Within DFT-r2SCAN, TlPF6Ar2 (Fm-3m) is found to have an electronic contribution to the dielectric constant from r2SCAN of 2.06.
lithium tetrafluoroaurate (C2/m) was studied in DFT-r2SCAN, where its electronic contribution to the dielectric constant from r2SCAN equals 2.56.